{"formula": "gaseous TiMeCl2", "case": "name: dichloro(methyl)titanium", "xc": "binary-encounter-Bethe (BEB) theory on Hartree-Fock orbitals with an ωB97M-V threshold", "remark": "not checked against measurements; Hartree-Fock's electronic state may differ from DFT's", "total EI cross section (10 eV) [Å²]": 0.0940, "total EI cross section (12 eV) [Å²]": 0.269, "total EI cross section (15 eV) [Å²]": 1.50, "total EI cross section (20 eV) [Å²]": 4.61, "total EI cross section (30 eV) [Å²]": 8.56, "total EI cross section (50 eV) [Å²]": 11.7}
{"formula": "the reaction Al(C2H5)3F* → Al(C2H5)2F* + C2H5* on Al-terminated Al3Ta(110)", "xc": "rev-vdW-DF2", "remark": "this method puts whole depositions too far uphill", "reaction energy with each species adsorbed separately [eV]": -0.45}